Calculated properties

theta-aluminum oxide, interstitial Pd diffusion, path: the lowest for long-range travel along one line, charge +2 by HSE06 (remark: a rival form or path lies close; not checked against measurements) → migration volume (positive if pressure raises the barrier) 4.2 Å³, slope of the migration barrier with tensile biaxial strain in the (001) plane -278 meV/%, slope of the migration barrier with tensile strain under uniaxial stress along [100] -95 meV/%
hexagonal lanthana in No. 164, interstitial Pd diffusion, path: the lowest for long-range travel within one plane, charge 0 by r²SCAN (remark: a rival form or path lies close; not checked against measurements) → migration volume (positive if pressure raises the barrier) -4.3 Å³, slope of the migration barrier with tensile biaxial strain in the (001) plane 19 meV/%, slope of the migration barrier with tensile strain under uniaxial stress along [100] (minimum over orientations) -12 meV/%, slope of the migration barrier with tensile strain under uniaxial stress along [100] (maximum over orientations) 35 meV/%
CuAu-type InGaAs2, interstitial Pt diffusion, an ordered alloy, path: the lowest for long-range travel, charge 0 by DD-r2SCAN (remark: a rival form or path lies close; not checked against measurements) → migration volume (positive if pressure raises the barrier) -0.9 Å³, slope of the migration barrier with tensile biaxial strain in the (001) plane 15 meV/%, slope of the migration barrier with tensile strain under uniaxial stress along [100] of the tetragonal cell (minimum over orientations) -30 meV/%, slope of the migration barrier with tensile strain under uniaxial stress along [100] of the tetragonal cell (maximum over orientations) 45 meV/%
theta-tantalum mononitride in No. 187, N-vacancy-assisted migration of N-site S, path: the lowest for long-range travel within one plane by r²SCAN (remark: a rival form or path lies close; not checked against measurements) → migration volume (positive if pressure raises the barrier) 2.5 Å³, slope of the migration barrier with tensile biaxial strain in the (001) plane -64 meV/%, slope of the migration barrier with tensile strain under uniaxial stress along [100] (minimum over orientations) -60 meV/%, slope of the migration barrier with tensile strain under uniaxial stress along [100] (maximum over orientations) 52 meV/%